Simulation summary

With r2SCAN and r2SCAN+rVV10, we obtain for BaAl₄Se₇ (Pc) (remark: signs depend on the cell's orientation) an ionic contribution to the clamped EO tensor element r33 of -1.88 pm/V, an ionic contribution to the clamped EO tensor element r53 of -1.32 pm/V, an ionic contribution to the clamped EO tensor element r13 of 0.94 pm/V, an ionic contribution to the clamped EO tensor element r42 of 0.71 pm/V, an ionic contribution to the clamped EO tensor element r51 of 0.73 pm/V and an ionic contribution to the clamped EO tensor element r23 of 0.53 pm/V. With r²SCAN, we obtain for strontium dodecahydro-closo-dodecaborate (P31c) (remark: signs depend on the cell's orientation) an ionic contribution to the clamped EO tensor element r33 of -1.68 pm/V, an ionic contribution to the clamped EO tensor element r51 of 1.15 pm/V, an ionic contribution to the clamped EO tensor element r13 of 0.96 pm/V and an ionic contribution to the clamped EO tensor element r11 of 0.03 pm/V.